Computed values

- isolated Al adatom on Rh(111) under 1.5% biaxial compressive strain: RPBE (remark: the same calculation in r2SCAN+rVV10 missed its lab check on metal adatoms) adatom adsorption energy, E_ads = E(slab+atom) − E(slab) − E(atom) -3.880 eV
- amorphous In-Ga mixed oxide with a molar In-to-Ga ratio of 3:1, O atom (bonded to 2 In and 1 Ga; 3.27 Å from the defect) at an O vacancy (charge +2; the missing O was bonded to 3 In and 1 Ga; nearest metals In at 2.1 Å, Ga at 2.4 Å, In at 2.5 Å, In at 2.7 Å and Ga at 3.3 Å): DFT (r2SCAN) (remark: such values missed their lab check; a learned potential made the glass) electric quadrupole coupling constant C_Q of the O-17 nucleus 3.73 MHz, EFG asymmetry parameter η 0.37
- amorphous InGaZnO4 with 6.9 OH per nm², N atom (in C6H17HfN2O; bonded to 2 C and Hf, and to Ga of the surface) of the adsorbed product of the step O-Hf(NEtMe)3* + H2O → O-Hf(NEtMe)2(OH)* + HNEtMe (earlier: Hf(NEtMe)4 binds at O-H and loses NEtMe as HNEtMe), coverage 0.86 per nm²: HSE06 ΔSCF on r2SCAN+rVV10 geometries (remark: its lab check passed, but had no case like this; one small patch, and a learned potential made the glass; the surface is metastable, as it has a lower form; the product may have lower forms) N 1s binding energy (referenced to the vacuum level of the adsorbate-free surface, calibrated to one measured line) 402.99 eV
- H/Si(111), neutral Te atom on Si's site, 1.15 nm² supercell: HSE06-D3(BJ)//r2SCAN+rVV10 (remark: r2SCAN+rVV10 missed its lab check; includes a rearrangement of the surface) segregation energy from layer 8 to the first subsurface layer (negative if favourable) -0.43 eV, E_seg(8→3) (negative = favourable) -0.07 eV
- polar orthorhombic (Pca21) ZrO2 with N on 3.12% of the anion sites and compensating vacancies on 1.56% of the O sites, (001) film at +2% biaxial strain, Zr32O61N2 cell, uniform polarization reversal with the polar and spacer layers swapping roles: DFT (LDA) (remark: not checked against measurements) ΔEsw (switching barrier) 36.2 meV per formula unit, ΔE between final and initial polarization states, E_final − E_initial, with dopants kept on their original sites 28.0 meV per formula unit, ferroelectric polarization Ps along c, half of the total reversal 2P_s 47.7 μC/cm²
- α-cristobalite SiO2(101) with 4.9 single silanols per nm², band of the Si-O stretch of OH bonded to Si (mixed with the motion of the slab's own bonds; 2 modes per cell) at the reacting site after the step O-HfCl3* + tBuOH → O-HfCl2(OtBu)* + HCl (earlier: HfCl4 binds at O-H and loses Cl as HCl), 1.6 nm² cell: DFT-PBEsol (remark: the product may have lower forms) mean internuclear distance r of the bonds taking part in the stretch 1.621 angstrom
- amorphous Si2N2O with 1.7 × 10¹⁴ NH2/cm², 3.4 × 10¹⁴ OH/cm² and 3.4 × 10¹⁴ NH/cm², etch step (*NH)2(*O)SiF + HCl(g) → (*NH)2SiClF + *OH (HCl breaking the Si-O back bond), reactant geometry at the Si center: r(Si-F) = 1.59 Å, r(Si-O) = 1.64 Å, r(Si-N) = 1.69, 1.71 Å, the 1.64 Å bond dissociates, in-plane cell area 1.18 nm²: r2SCAN+rVV10 (remark: not checked against measurements; a proton is already shared or passed in the adsorbed state; one patch of a glass that a learned potential made; one site of one small amorphous model; the surface is metastable, as it has a lower form) binding energy of the reactant to the surface (negative if bound) -0.92 eV
- corundum (Al2O3), Zn–vacancy complex (Zn_Al–V_O), charge 0, spin 1/2, about C1 symmetry, nucleus: Al with 5 O at 1.83 to 1.95 Å, 3.09 Å from the atom with the most spin: DD-PBE0 on HSE06 geometries (remark: the isotropic part lacks core polarization) ²⁷Al Fermi contact coupling A_iso 132 MHz, ²⁷Al dipolar hyperfine coupling b (A∥ = a_iso + 2b) 12.9 MHz
- ZnSe (F-43m) with P on 6.25% of the Se sites (1.4×10²¹ cm⁻³), periodic array of neutral dopants, at the undoped r2SCAN lattice, no spin-orbit coupling: DFT (r2SCAN) (remark: not checked against measurements) dopant-induced energy shift of the lowest-lying state split from the valence-band edge -0.558 eV, spectral weight w of the lowest-lying state split from the VB edge 9 %, energy shift upon doping of the second-lowest component of the split valence band maximum 0.196 eV, second-lowest-sublevel spectral weight of the split valence band edge Ev 89 %
- zinc-blende SiGe (F-43m), P on Ge's site next to a vacancy of Si, an ordered alloy, net spin 0 μB at charge +1 and 1 μB at charge 0: HSE06 + one-dimensional multiphonon theory (remark: such values missed their lab check badly, and real capture can be far faster) direct MPE hole capture cross section at 300 K (initial charge 0) 3.5e-14 cm², direct MPE hole capture cross section at 150 K (initial charge 0) 6.8e-14 cm², direct MPE hole capture cross section at 450 K (initial charge 0) 2.4e-14 cm², direct multiphonon rate coefficient for hole capture at T = 300 K into the defect with initial charge q = 0 6e-07 cm³/s, local Arrhenius activation energy of the cross-section for capturing a hole at charge 0, near 300 K -0.03 eV
- manganese cluster (n = 4) on a monolayer MoSe2 support, adsorbed without reacting with the surface: rev-vdW-DF2 (remark: the same calculation in r2SCAN+rVV10 missed its lab check) flat-lying to heaped or upright conversion energy -0.39 eV
- HfSiO4 (I41/amd), Al–N complex (Al_Si–N_O), charge +3, spin 1/2, about C1 symmetry, nucleus: Si with 4 O at 1.62 to 1.64 Å, 3.02 Å from the atom with the most spin: PBEsol on HSE06 geometries local spin population from Voronoi analysis 0.001 electrons